{"compound": "a free-standing (100) film of 10 cation layers cut from tetragonal (P42/nmc) ZrO2", "system": "indexed on a 3.6 × 3.6 × 5.2 Å cell, bare", "method": "PBEsol on r2SCAN+rVV10 geometries", "remark": "not checked against measurements; it may have no barrier to the lower form; only metastable", "surface energy (mean of both faces) [J/m²]": 1.5, "relative energy ΔE referenced to monoclinic P21/c bulk [meV per cation]": 434.6, "unsigned vacuum potential jump ΔV_vac between opposite faces [eV]": 0.00}
{"compound": "isolated slab with 8 metal-atom layers built from bulk P21/c Hf₀.₅Zr₀.₅O₂ in the (110) orientation", "system": "Hf and Zr in alternate planes, 2×1 cell, bare", "method": "one-shot HSE06 on r2SCAN+rVV10 orbitals and geometries", "remark": "not checked against measurements", "surface energy (mean of both faces) [J/m²]": 1.4, "relative energy ΔE referenced to monoclinic P21/c bulk [meV per cation]": 429.9, "total energy of the corresponding bulk phase relative to the bulk m-phase (P21/c) [meV per cation]": 0.1}
{"compound": "slab model of the orthorhombic Pbcn HfO₂ (101) surface (free-standing, 12 cation layers)", "system": "indexed on a 4.9 × 5.7 × 5.2 Å cell, bare", "method": "one-shot HSE06 on r2SCAN+rVV10 orbitals and geometries", "remark": "not checked against measurements", "surface energy (mean of both faces) [J/m²]": 1.6, "relative energy ΔE referenced to monoclinic P21/c bulk [meV per cation]": 413.8, "total energy of the corresponding bulk phase relative to the bulk m-phase (P21/c) [meV per cation]": 65.4}